DFT results

We ran r2SCAN+U on LaFeTeO$_6$ (P$\bar{3}$1c) and found that its E$_f$ is -2.20 eV atom⁻¹. When ReIr$_3$ (Pm$\bar{3}$m) is calculated with GGA-PBE, the E$_f$ is -0.09 eV atom⁻¹. When Na$_3$Ni$_2$O$_4$I (P2$_1$/m) is calculated with r2SCAN meta-GGA, the E$_f$ is -1.30 eV atom⁻¹. When SrMgSi2N4 (P-62c) is calculated with r2SCAN meta-GGA, the E$_f$ is -1.30 eV atom⁻¹. We ran GGA-PBE on W5AlC6 (R-3m) and found that its E$_f$ is -0.02 eV atom⁻¹. We ran r2SCAN meta-GGA on K3Rh5Te10 (C2/m) and found that its E$_f$ is -0.64 eV atom⁻¹. We ran r2SCAN meta-GGA on MgMn$_2$Cr$_2$Se$_6$ (R$\bar{3}$) and found that its E$_f$ is -0.93 eV atom⁻¹. We ran r2SCAN meta-GGA on GdCoSi$_3$ (Pm$\bar{3}$m) and found that its E$_f$ is 0.07 eV atom⁻¹. We ran r2SCAN+rVV10 on TlBr (R3m) and found that its E$_f$ is -0.84 eV atom⁻¹. When TlBr (Pm-3m) is measured, the formation enthalpy is -41.9 kcal/mol (298 K). We ran r2SCAN meta-GGA on MnFe$_2$CoB$_4$ (Imm2) and found that its E$_f$ is -0.32 eV atom⁻¹. When NbZn (Pm$\bar{3}$m) is calculated with r2SCAN meta-GGA, the E$_f$ is 0.07 eV atom⁻¹. We ran r2SCAN meta-GGA on LiCrSe$_2$ (Fd$\bar{3}$m) and found that its E$_f$ is -1.10 eV atom⁻¹. We ran r2SCAN meta-GGA on TiCu$_2$ (I4/mmm) and found that its E$_f$ is -0.12 eV atom⁻¹. When KMnO4 (I41/a) is calculated with r2SCAN meta-GGA, the E$_f$ is -1.56 eV atom⁻¹. Experimentally, KMnO4 (Pnma) has a formation enthalpy of -813.4 kJ/mol (298 K). We ran r2SCAN+rVV10 on Np2Se4S (P42/nmc) and found that its E$_f$ is -1.47 eV atom⁻¹. When Sr2NiIrO5 (P4/mmm) is calculated with r2SCAN meta-GGA, the E$_f$ is -1.85 eV atom⁻¹. When RbTaS₃ (Pna2₁) is calculated with r2SCAN+rVV10, the E$_f$ is -1.32 eV atom⁻¹. When CaAl$_2$Ge$_2$ (P$\bar{3}$m1) is calculated with r2SCAN meta-GGA, the E$_f$ is -0.48 eV atom⁻¹. When CuCl$_4$ (P$\bar{1}$) is calculated with r2SCAN+rVV10, the E$_f$ is -0.51 eV atom⁻¹. We ran r2SCAN meta-GGA on CuInSe$_2$ (Pna2$_1$) and found that its E$_f$ is -0.55 eV atom⁻¹. Experimentally, CuInSe2 (I-42d) has a formation enthalpy of -200 kJ/mol. We ran r2SCAN+rVV10 on Ba$_2$HgBi$_6$ (Fm$\bar{3}$m) and found that its E$_f$ is -0.43 eV atom⁻¹. When PbSO4 (P-3m1) is calculated with GGA-PBE, the E$_f$ is -1.34 eV atom⁻¹. When PbSO4 (anglesite, Pnma) is measured, the formation enthalpy is -920 kJ/mol, or -1.59 eV/atom (298 K). When TiRe$_2$Al (Fm$\bar{3}$m) is calculated with r2SCAN meta-GGA, the E$_f$ is -0.21 eV atom⁻¹. We ran HSE06+D3 on Pd$_3$IBr$_5$ (P1) and found that its E$_f$ is -0.34 eV atom⁻¹.